LAK gives a nanosheet of InScSTe<sub>2</sub> (strained -2% along both in-plane axes) a calculated band gap of 0.52 eV. PBE+D3(BJ) gives AgSbCl<sub>4</sub> [C2/m, #12] (+3% (100) biaxial strain) an energy relative to the unstrained cell of 5.162 meV/atom and a mean in-plane stress, positive in tension of 1.078 GPa. PBEsol gives a nanosheet of PtPdS<sub>4</sub> (strained +1.5% along both in-plane axes) a hole mass (harmonic mean over directions) of 0.936 m_e, an energy relative to the unstrained cell of 4.807 meV/atom and a mean in-plane stress, positive in tension of 1.464 N/m. PBEsol predicts that ScInGa2O6 [P3m1] has a shear modulus (Hill average) of 56.50 GPa, a Young's modulus (Hill average) of 153.3 GPa, an elastic constant C11 of 263.0 GPa, an elastic constant C12 of 195.7 GPa and an elastic constant C13 of 105.6 GPa. LDA gives CoNiSi<sub>2</sub> [Pmn2<sub>1</sub>, #31] (-1% (100) biaxial strain) a density of states within about 0.2 eV of the Fermi level of 0.347 states/eV per atom. PBE predicts that ordered In<sub>0.125</sub>Ga<sub>0.875</sub>P<sub>0.125</sub>As<sub>0.875</sub> [Cm, #8] (+1% (001) biaxial strain) has a longest distance from P to its first shell of neighbours of 2.467 Å and a strain normal to the (001) plane of -0.601 %. vdW-DF gives Cu3BrI2 [Cm] (Cm order) a bulk modulus of 38 GPa. GFN1-xTB (tight binding) gives GaAs [P6<sub>3</sub>/mmc, #194] a bulk modulus of 65 GPa. When GaAs (F-43m) is measured, the bulk modulus is 75.5 GPa. LDA gives InSbNAs [P3m1, #156] an energy of formation of 0.24 eV per atom. r2SCAN gives AlZnInO<sub>4</sub> [R3m, #160] (using the ScZnInO<sub>4</sub> cell parameters) (remark: doubtful) a hole mass (harmonic mean over directions) of 3.275 m_e. r2SCAN predicts that SiGe [P-3m1] has an elastic constant C33 of 194.8 GPa, an elastic constant C44 of 52.63 GPa, a Poisson's ratio (Hill average) of 0.204, a Vickers hardness (empirical estimate) of 9.445 GPa, a longitudinal speed of sound in a polycrystal of 6.570 km/s and a transverse speed of sound in a polycrystal of 4.004 km/s. PBEsol predicts that AuAgPdSn [P3m1] (on the lattice of AuCuPdSn) has a mean distance to the nearest neighbour of 2.591 Å and a mean distance from the Ag site to its 8 nearest neighbours of 2.642 Å. PBE predicts that HfSe2 [P42/nmc] has a lattice constant a of 4.610 Å, a lattice constant c of 6.755 Å, a density of 7.784 g/cm³, a mean distance to the nearest neighbour of 2.673 Å, a shortest distance from Hf to its first shell of neighbours of 2.673 Å and a longest distance from Hf to its first shell of neighbours of 2.673 Å. As measured, HfSe2 (P-3m1) has a density of 7.46 g/cm³. PBEsol predicts that D03 Fe<sub>3</sub>Ga (remark: without LO-TO splitting) has a top optical phonon of 286 cm⁻¹. PBE gives ordered Cd<sub>0.5</sub>Zn<sub>0.5</sub>O [P3m1, #156] a lattice constant a of 3.430 Å, a lattice constant c of 5.678 Å, a density of 6.021 g/cm³, a mean distance to the nearest neighbour of 2.044 Å, a shortest distance from Cd to its first shell of neighbours of 2.178 Å and a longest distance from Cd to its first shell of neighbours of 2.222 Å. PBE gives GeSi<sub>2</sub>O<sub>6</sub> [C2, #5] (uniaxial [001] strain of +1.2%) a mean electron mass of 0.54 electron masses.